{"formula": "gas-phase reaction e + IrO₂Cl → IrO₂ + Cl⁺ + 2e", "xc": "CCSD(T)//ωB97X-D3(BJ)", "remark": "not checked against measurements; some of this molecule's thresholds have a large triples correction", "thermochemical threshold energy at 0 K [eV]": 16.33}
{"formula": "DEA reaction of an isolated Ga(OH) molecule yielding Ga⁻ and neutral OH", "xc": "ωB97M-V//ωB97X-D3(BJ)", "remark": "not checked against measurements; an atom's spin-orbit lowering may be too small", "thermochemical threshold energy at 0 K [eV]": 4.48}
{"formula": "the gas-phase ion-pair formation e⁻ + LuS → Lu⁺ + S⁻ + e⁻", "xc": "CCSD(T)//ωB97X-D3(BJ)", "remark": "not checked against measurements", "thermochemical threshold energy at 0 K [eV]": 8.22}
{"formula": "dissociative electron attachment to gas-phase ZrCl₃(NC₄H₈) producing ZrCl₃⁻ and NC₄H₈", "case": "ligand: pyrrolidino", "xc": "PBE0-D3(BJ)//ωB97X-D3(BJ)", "remark": "not checked against measurements; a ground state's spin is unsure", "thermochemical threshold energy at 0 K [eV]": 2.44}
{"formula": "electron-induced dipolar dissociation of gaseous Ir(O₂CH)₃ into Ir(O₂CH)₂⁺ and O₂CH⁻", "xc": "ωB97M-V//ωB97X-D3(BJ)", "remark": "not checked against measurements", "thermochemical threshold energy at 0 K [eV]": 8.64}
{"formula": "I⁻ + ScI⁺ ion-pair channel of gas-phase ScI₂ under electron impact", "xc": "PBE0-D3(BJ)//ωB97X-D3(BJ)", "remark": "not checked against measurements", "thermochemical threshold energy at 0 K [eV]": 7.09}
{"formula": "gas-phase ion-pair formation e⁻ + BH2(OMe) → BH2⁺ + OCH3⁻ + e⁻", "xc": "B2GP-PLYP-D3(BJ)//ωB97X-D3(BJ)", "remark": "not checked against measurements", "thermochemical threshold energy at 0 K [eV]": 12.66}
{"formula": "gas-phase dissociative electron attachment e⁻ + AlH2(SMe) → AlH(SMe) + H⁻", "xc": "PBE0-D3(BJ)//ωB97X-D3(BJ)", "remark": "not checked against measurements", "thermochemical threshold energy at 0 K [eV]": 2.77}
{"formula": "the gas-phase dissociative ionization e⁻ + SiHEt3 → SiHEt2⁺ + C2H5 + 2 e⁻", "xc": "ωB97M-V//ωB97X-D3(BJ)", "remark": "not checked against measurements", "thermochemical threshold energy at 0 K [eV]": 10.12}
{"formula": "reaction TiHF(g) + e⁻ → TiH⁺(g) + F(g) + 2e⁻", "xc": "r2SCAN-D4//ωB97X-D3(BJ)", "remark": "not checked against measurements", "thermochemical threshold energy at 0 K [eV]": 13.17}
{"formula": "gas-phase dissociative electron attachment e⁻ + Si(iPr)F2 → SiF2 + iPr⁻", "xc": "r2SCAN-D4//ωB97X-D3(BJ)", "remark": "not checked against measurements", "thermochemical threshold energy at 0 K [eV]": 1.99}
{"formula": "dissociative electron attachment to gas-phase Hf(OH)₂ producing Hf(OH)⁻ and OH", "xc": "B2GP-PLYP-D3(BJ)//ωB97X-D3(BJ)", "remark": "not checked against measurements", "thermochemical threshold energy at 0 K [eV]": 5.80}
{"formula": "gas-phase dissociative ionization e⁻ + AlCl2(NEtMe) → AlCl(NEtMe) + Cl⁺ + 2 e⁻", "xc": "ωB97M-V//ωB97X-D3(BJ)", "remark": "not checked against measurements", "thermochemical threshold energy at 0 K [eV]": 18.19}
{"formula": "gas-phase electron-impact dissociative ionization e + CH₂=CHCN → H⁺ + CHCHCN + 2e", "case": "parent molecule: acrylonitrile", "xc": "ωB97M-V//ωB97X-D3(BJ)", "thermochemical threshold energy at 0 K [eV]": 18.29}
{"formula": "reaction AlH₂(OSiH₃)(g) + e⁻ → AlH(OSiH₃)⁺(g) + H(g) + 2e⁻", "xc": "r2SCAN-D4//ωB97X-D3(BJ)", "remark": "not checked against measurements", "thermochemical threshold energy at 0 K [eV]": 10.57}
{"formula": "reaction IrI₃(g) + e⁻ → IrI₂⁺(g) + I(g) + 2e⁻", "xc": "r2SCAN-D4//ωB97X-D3(BJ)", "remark": "not checked against measurements; includes a large, rough spin-orbit shift; a ground state's spin is unsure", "thermochemical threshold energy at 0 K [eV]": 10.40}
{"formula": "gas-phase dissociative electron attachment e⁻ + MoOCl(OiPr) → MoOCl⁻ + OiPr", "xc": "r2SCAN-D4//ωB97X-D3(BJ)", "remark": "not checked against measurements; a ground state's spin is unsure", "thermochemical threshold energy at 0 K [eV]": 2.87}
{"formula": "electron-impact ion-pair formation from gas-phase Si₂H₅Cl giving rearranged SiH₂ClSiH₂⁺ and H⁻", "case": "parent molecule: chlorodisilane", "xc": "ωB97M-V//ωB97X-D3(BJ)", "remark": "not checked against measurements", "thermochemical threshold energy at 0 K [eV]": 10.13}
{"formula": "gas-phase dissociative electron attachment e⁻ + Al(SiMe3)Cl2 → Al(SiMe3)Cl + Cl⁻", "xc": "ωB97M-V//ωB97X-D3(BJ)", "remark": "not checked against measurements", "thermochemical threshold energy at 0 K [eV]": 1.48}
{"formula": "I⁻ + GeHI₂⁺ ion-pair channel of gas-phase GeHI₃ under electron impact", "xc": "ωB97M-V//ωB97X-D3(BJ)", "remark": "not checked against measurements", "thermochemical threshold energy at 0 K [eV]": 7.13}
{"formula": "reaction AlF₂Br(g) + e⁻ → AlF₂⁺(g) + Br(g) + 2e⁻", "xc": "ωB97M-V//ωB97X-D3(BJ)", "remark": "not checked against measurements", "thermochemical threshold energy at 0 K [eV]": 12.84}
{"formula": "gas-phase dissociative ionization e⁻ + WCl5(OiPr) → WCl4(OiPr)⁺ + Cl + 2 e⁻", "xc": "ωB97M-V//ωB97X-D3(BJ)", "remark": "not checked against measurements", "thermochemical threshold energy at 0 K [eV]": 10.14}
{"formula": "gas-phase DEA reaction GeHFCl₂ + e⁻ → GeHFCl + Cl⁻", "xc": "CCSD(T)//ωB97X-D3(BJ)", "remark": "not checked against measurements", "thermochemical threshold energy at 0 K [eV]": 0.56}
{"formula": "gas-phase dissociative ionization e⁻ + Mn(MeCp)(CO)3 → Mn(CO)3 + MeCp⁺ + 2 e⁻", "xc": "PBE0-D3(BJ)//ωB97X-D3(BJ)", "remark": "the double hybrid and the other functionals disagree; a ground state's spin is unsure", "thermochemical threshold energy at 0 K [eV]": 12.31}